DFT results

| Formula | Space group | Theory | Result |
|---|---|---|---|
| KNb2Cl11 | P-1, #2 | r2SCAN+rVV10 | stiffness coefficient c44 7.6 GPa; stiffness coefficient c55 8.1 GPa; stiffness coefficient c66 2.3 GPa; stiffness coefficient c14 -2.3 GPa; stiffness coefficient c15 0.8 GPa; stiffness coefficient c16 0.7 GPa |
| LaYNiCu | Amm2, #38 | DFT-r2SCAN | stiffness coefficient c11 92.6 GPa; stiffness coefficient c12 48.1 GPa; stiffness coefficient c13 54.6 GPa; stiffness coefficient c22 82.9 GPa; stiffness coefficient c23 48.6 GPa; stiffness coefficient c33 70.3 GPa |
| KDyMo2O8 | Pbcn, #60 | DFT-r2SCAN | stiffness coefficient c44 17.6 GPa; stiffness coefficient c55 25.7 GPa; stiffness coefficient c66 12.0 GPa |
| Ca4Ni2Zn3 | C2/m | DFT-r2SCAN | stiffness coefficient c44 23.1 GPa; stiffness coefficient c55 22.3 GPa; stiffness coefficient c66 34.3 GPa; stiffness coefficient c15 -5.5 GPa; stiffness coefficient c25 -5.6 GPa; stiffness coefficient c35 8.3 GPa |
| Ti5O9 | P1, #1 | r2SCAN+U | stiffness coefficient c24 -4.2 GPa; stiffness coefficient c25 -5.0 GPa; stiffness coefficient c26 -1.6 GPa; stiffness coefficient c34 -18.2 GPa; stiffness coefficient c35 6.1 GPa; stiffness coefficient c36 -16.5 GPa |
| chromium(III) oxide chloride | Pmmn, #59 | r2SCAN+U+rVV10 | stiffness coefficient c44 14.1 GPa; stiffness coefficient c55 16.9 GPa; stiffness coefficient c66 62.2 GPa |
| Ca3Au4Al4 | I-43m, #217 | DFT-r2SCAN | stiffness coefficient c11 118 GPa; stiffness coefficient c12 55.0 GPa; stiffness coefficient c44 10.9 GPa |
| CuAu4ZnAl2 | R-3m, #166 | DFT-r2SCAN | stiffness coefficient c11 211 GPa; stiffness coefficient c12 125 GPa; stiffness coefficient c13 105 GPa; stiffness coefficient c33 223 GPa; stiffness coefficient c44 25.4 GPa; stiffness coefficient c14 -26.1 GPa |